DFT results

We ran rev-vdW-DF2//r2SCAN+rVV10 on dicobalt hexacarbonyl tert-butylacetylene adsorbed on a full inhibitor layer of butanethiol (bound by BuSH → C4H9S* + ½ H2; 5.7 per nm²) on clean (0001) surface of ruthenium (slab cell with a surface area of 1.57 nm²) (remark: not checked against measurements) and found that its ΔE_ads for the molecularly adsorbed state (negative = stable) is -0.60 eV.